Calculated properties

crystal	space group	method	result
CuC2O2N2H10Cl2	P-1	r2SCAN+rVV10 shifted to the HSE06 gap	static index of refraction (electronic only) 1.70; clamped-ion dielectric permittivity ε(∞) 2.89; n(589 nm) 1.73; birefringence Δn at long wavelengths 0.148; birefringence at 589 nm 0.176; Abbe number 29
Cr4FeMgO8	Cm	r2SCAN+U shifted to the HSE06 gap	static index of refraction (electronic only) 2.11; clamped-ion dielectric permittivity ε(∞) 4.45; n(589 nm) 2.18; Abbe number 17; direct absorption edge (α = 1 μm⁻¹) 2.86 eV; calculated offset of the absorption onset above the band gap 0.05 eV
Ag2V2O7	C2/c	r2SCAN shifted to the HSE06 gap	static index of refraction (electronic only) 2.51; clamped-ion dielectric permittivity ε(∞) 6.30; n(589 nm) 4.33; birefringence Δn at long wavelengths 0.941; birefringence at 589 nm 3.784; direct absorption edge (α = 1 μm⁻¹) 2.06 eV
MgKAsSe3	P21/m	r2SCAN+rVV10 shifted to the HSE06 gap	static index of refraction (electronic only) 2.80; clamped-ion dielectric permittivity ε(∞) 7.83; n(589 nm) 3.50; birefringence Δn at long wavelengths 0.663; birefringence at 589 nm 1.481; direct absorption edge (α = 1 μm⁻¹) 2.02 eV
GaNb3P6O24	R3	r2SCAN shifted to the HSE06 gap	static index of refraction (electronic only) 1.78; clamped-ion dielectric permittivity ε(∞) 3.16; n(589 nm) 1.82; birefringence Δn at long wavelengths 0.014; birefringence at 589 nm 0.016; Abbe number 25
UCe2Tl2S6	C2/m	r2SCAN+rVV10 shifted to the HSE06 gap	static index of refraction (electronic only) 2.25; clamped-ion dielectric permittivity ε(∞) 5.08; n(589 nm) 2.36; birefringence Δn at long wavelengths 0.112; birefringence at 589 nm 0.191; direct absorption edge (α = 1 μm⁻¹) 2.52 eV
AgLi3Se2	Ibam	r2SCAN shifted to the HSE06 gap	static index of refraction (electronic only) 2.24; clamped-ion dielectric permittivity ε(∞) 5.03; n(589 nm) 2.37; birefringence Δn at long wavelengths 0.041; birefringence at 589 nm 0.032; Abbe number 13
LiAm(CO3)2	C2/c	r2SCAN shifted to the HSE06 gap	static index of refraction (electronic only) 1.74; clamped-ion dielectric permittivity ε(∞) 3.01; n(589 nm) 1.76; birefringence Δn at long wavelengths 0.165; birefringence at 589 nm 0.179; Abbe number 36
K2P2S6	Immm	r2SCAN+rVV10 shifted to the HSE06 gap	static index of refraction (electronic only) 2.11; clamped-ion dielectric permittivity ε(∞) 4.45; n(589 nm) 2.21; birefringence Δn at long wavelengths 0.207; birefringence at 589 nm 0.259; direct absorption edge (α = 1 μm⁻¹) 2.91 eV
Li2NaAsI6	R3	r2SCAN shifted to the HSE06 gap with spin–orbit coupling	static index of refraction (electronic only) 2.43; clamped-ion dielectric permittivity ε(∞) 5.89; n(589 nm) 2.72; birefringence Δn at long wavelengths 0.005; birefringence at 589 nm 0.016; Abbe number 5.0
Ba5NbN5	Pbcm	r2SCAN shifted to the HSE06 gap	static index of refraction (electronic only) 2.51; clamped-ion dielectric permittivity ε(∞) 6.29; n(589 nm) 2.76; birefringence Δn at long wavelengths 0.021; birefringence at 589 nm 0.036; direct absorption edge (α = 1 μm⁻¹) 2.43 eV
SnZr3O8	I-42m	r2SCAN shifted to the HSE06 gap	static index of refraction (electronic only) 2.13; clamped-ion dielectric permittivity ε(∞) 4.52; n(589 nm) 2.17; birefringence Δn at long wavelengths 0.084; birefringence at 589 nm 0.091; Abbe number 38
KTbC2O6	C2/c	r2SCAN shifted to the HSE06 gap	static index of refraction (electronic only) 1.64; clamped-ion dielectric permittivity ε(∞) 2.68; n(589 nm) 1.65; birefringence Δn at long wavelengths 0.123; birefringence at 589 nm 0.129; Abbe number 61
AlLiCs2Br6	Fm-3m	r2SCAN+rVV10 shifted to the HSE06 gap	static index of refraction (electronic only) 1.85; clamped-ion dielectric permittivity ε(∞) 3.44; n(589 nm) 1.89; Abbe number 32; direct absorption edge (α = 1 μm⁻¹) 4.01 eV; calculated offset of the absorption onset above the band gap 0.42 eV
TiIn2RbBr6	P-1	r2SCAN+U+rVV10 shifted to the HSE06 gap	static index of refraction (electronic only) 2.00; clamped-ion dielectric permittivity ε(∞) 3.99; n(589 nm) 2.10; birefringence Δn at long wavelengths 0.061; birefringence at 589 nm 0.084; direct absorption edge (α = 1 μm⁻¹) 2.49 eV
MgMoO4·H2O	P-1	r2SCAN shifted to the HSE06 gap	static index of refraction (electronic only) 1.81; clamped-ion dielectric permittivity ε(∞) 3.28; n(589 nm) 1.85; birefringence Δn at long wavelengths 0.034; birefringence at 589 nm 0.037; Abbe number 33